[r2SCAN] monoclinic HfO2 in P21/c, Ba on Hf's site next to F on O's site, on the O site with 3 Hf neighbours at a mean 2.08 Å, net spin 1 μB at charge +2 and 0 μB at charge +1 (remark: one charge would lose its carrier to a band; such barriers missed their lab check, and real ones can be far lower): ΔEb for electron capture, q = +2 (classical, from potential energy curves along the configuration coordinate) = 1.89 eV
[HSE06] monoclinic ZrO2 in P2_1/c, Ir_Zr center, spin state with total moment 1 μB for defect charge 0 and 0 μB for defect charge -1 (remark: the host also self-traps holes; from an extrapolated curve; such barriers missed their lab check, and real ones can be far lower): classical hole trapping barrier from configuration-coordinate potential energy curves, defect charge -1 before capture = 1.05 eV